According to r2SCAN+rVV10, Hg2ZnSe3 [Cc] has a vibrational free energy (50 K) of 19 meV/atom, a vibrational free energy (100 K) of 11 meV/atom, a vibrational free energy (200 K) of -21 meV/atom, a vibrational free energy (298 K) of -63 meV/atom, a vibrational free energy (600 K) of -238 meV/atom and a vibrational free energy (1000 K) of -529 meV/atom.

According to r²SCAN, Cu2SnF8 [C2/m] has a vibrational free energy (50 K) of 51 meV/atom, a vibrational free energy (100 K) of 48 meV/atom, a vibrational free energy (200 K) of 35 meV/atom, a vibrational free energy (298 K) of 13 meV/atom, a vibrational free energy (600 K) of -94 meV/atom and a vibrational free energy (1000 K) of -292 meV/atom.